Calculated properties

Formula  Theory  Remark  Result
amorphous Hf48Nb22La20Ti10 oxide  r2SCAN+rVV10  a learned potential made the glass  average Hf Born effective charge Z* 5.10 e; average La Born effective charge Z* 4.39 e; average Nb Born effective charge Z* 5.68 e; average O Born effective charge Z* -2.52 e; average Ti Born effective charge Z* 4.62 e
amorphous Ta60Zr40 oxide  r2SCAN+rVV10  a learned potential made the glass  average O Born effective charge Z* -2.51 e; average Ta Born effective charge Z* 6.04 e; average Zr Born effective charge Z* 5.37 e
amorphous Al71Nb29 oxide  r2SCAN+rVV10  a learned potential made the glass  average Al Born effective charge Z* 3.00 e; average Nb Born effective charge Z* 5.26 e; average O Born effective charge Z* -2.05 e
amorphous Sn0.68Zn0.23Hf0.09O1.77  r2SCAN+rVV10  a learned potential made the glass  average Hf Born effective charge Z* 4.84 e; average O Born effective charge Z* -2.10 e; average Sn Born effective charge Z* 4.09 e; average Zn Born effective charge Z* 2.21 e